formula & symmetry & case & functional & remark & surface energy per unit area [J/m²] \\
\hline
Sc5TlGa2 & I4/mcm & (001) surface & DFT-r2SCAN & - & 1.33 \\
Pt5CdP & P4/mmm, No. 123 & (1 1 2) facet & DFT-r2SCAN & - & 1.46 \\
SrHfSb2 & R-3m, No. 166 & (10-14) facet & DFT-r2SCAN & - & 0.49 \\
C15 Laves phase CeIr2 & - & (1 0 0) facet & DFT-PBEsol & - & 2.05 \\
NiGeTeO6 & P4_2nm, No. 102 & (2 1 0) facet & r2SCAN+U & may be polar & 1.44 \\
Hf3Ge & P4_2/n, No. 86 & (1 0 1) facet & DFT-r2SCAN & - & 2.02 \\
ordered BeCdSn2Sb0.125P3.875 & P1, No. 1 & (0 1 1) facet & DFT-r2SCAN & - & 0.77 \\
Mg15NiS16 & Im-3m, No. 229 & (2 1 0) facet & DFT-r2SCAN & - & 0.78 \\